First-principles data

According to rev-vdW-DF2//r²SCAN+rVV10, H2O adsorbed on a full inhibitor layer of 1-hexyne (bound by BuCCH → C6H9* + ½ H2; 6.3 per nm²) on clean ruthenium (0001) surface (1.57 nm² cell) (remark: r2SCAN+rVV10 missed its lab check on layers' densities and losses) has a molecular E_ads, negative for exothermic adsorption of -0.12 eV.
According to r²SCAN+rVV10, (cyclopentadienyl)tris(dimethylamido)zirconium adsorbed on a full inhibitor layer of aniline (bound by aniline + OH* → C6H6N* + H2O; 4.2 per nm²), less one molecule per cell, on OH-terminated amorphous HfO2 (6.7 OH nm⁻²) (1.19 nm² cell) (remark: not checked against measurements; one patch of a glass that a learned potential made) has a molecular E_ads, negative for exothermic adsorption of -0.82 eV.
At the ωB97M-V//r²SCAN+rVV10 level, tetrakis(dimethylamido)hafnium adsorbed on a full inhibitor layer of benzoic acid (bound by PhCOOH + NH2* → C7H5O2* + NH3; 4.3 per nm²), less one molecule per cell, on amorphous Si3N4 with 4.3 NH2 and 4.3 NH per nm² (1.16 nm² cell) (remark: not checked against measurements; one patch of a glass that a learned potential made; the slab has a lower form) shows a molecular E_ads, negative for exothermic adsorption of -0.82 eV.
According to r²SCAN+rVV10, tricarbonyl(trimethylenemethane)ruthenium adsorbed on a full inhibitor layer of aniline (bound by aniline → C6H6N* + ½ H2; 3.9 per nm²) on Mo(110) surface covered by half a monolayer of oxygen on triply coordinated sites in a (2×1) pattern (1.82 nm² cell) (remark: not checked against measurements) has a molecular E_ads, negative for exothermic adsorption of -0.47 eV.
At the rev-vdW-DF2//r²SCAN+rVV10 level, trimethylindium adsorbed on a full inhibitor layer of aniline (bound by aniline + OH* → C6H6N* + H2O; 4.5 per nm²), less one molecule per cell, on OH-terminated amorphous Al2O3 (7.2 OH nm⁻²) (1.11 nm² cell) (remark: not checked against measurements; one patch of a glass that a learned potential made; the slab has a lower form) shows a molecular E_ads, negative for exothermic adsorption of -0.97 eV.
At the r²SCAN+rVV10 level, tricarbonyl(trimethylenemethane)ruthenium adsorbed on a full inhibitor layer of aniline (bound by aniline → C6H6N* + ½ H2; 3.5 per nm²) on W(110) surface covered by half a monolayer of oxygen on triply coordinated sites in a (2×1) pattern (1.70 nm² cell) (remark: not checked against measurements) shows a molecular E_ads, negative for exothermic adsorption of -0.47 eV.
According to r²SCAN+rVV10, H2 adsorbed on a full inhibitor layer of isopropanol (bound by iPrOH → C3H7O* + ½ H2; 3.4 per nm²) on clean copper (111) surface (1.48 nm² cell) (remark: this method missed its lab check on layers' densities and losses) has a molecular E_ads, negative for exothermic adsorption of -0.07 eV.
At the r²SCAN+rVV10 level, HfCl4 adsorbed on a full inhibitor layer of bis(dimethylamino)dimethylsilane (bound by SiMe2(NMe2)2 → SiC4H12N* + C2H6N*; 1.1 per nm²), less one molecule per cell, on clean TiN(100) surface (1.78 nm² cell) (remark: not checked against measurements) shows a molecular E_ads, negative for exothermic adsorption of -3.75 eV.
According to optB88-vdW//r²SCAN+rVV10, H2 adsorbed on amorphous Ta2O5 with 4.7 OH per nm² after the reaction O-H* + MoCp2H2 → O-MoH(C5H5)2* + H2 (1.27 nm² cell) (remark: not checked against measurements; one patch of a glass that a learned potential made; the precursor's own reaction is doubtful; the slab has a lower form) has a molecular E_ads, negative for exothermic adsorption of -0.09 eV.
According to r²SCAN+rVV10, (ethylcyclopentadienyl)(pyrrolyl)ruthenium adsorbed on a full inhibitor layer of (dimethylamino)trimethylsilane (bound by SiMe3(NMe2) + H* → SiC3H9* + C2H7N; 2.8 per nm²) on OH-terminated amorphous SiO2 (4.1 OH nm⁻²) (1.45 nm² cell) (remark: not checked against measurements; one patch of a glass that a learned potential made; the slab has a lower form) has a molecular E_ads, negative for exothermic adsorption of -0.62 eV.
At the r²SCAN+rVV10 level, MoO2Cl2 adsorbed on Si-OH/Ge-H-terminated Si0.5Ge0.5(100), every dimer having OH on its Si and H on its Ge, on alternate sides of the row (1.22 nm² cell) (remark: not checked against measurements; a lower, reacted state exists; one random arrangement of the alloy) shows a molecular E_ads, negative for exothermic adsorption of -0.92 eV.
According to RPBE//r²SCAN+rVV10, (2,4-dimethylpentadienyl)(ethylcyclopentadienyl)ruthenium adsorbed on clean cobalt (0001) surface (0.84 nm² cell) (remark: not checked against measurements; a lower, reacted state exists) has a molecular E_ads, negative for exothermic adsorption of 0.60 eV.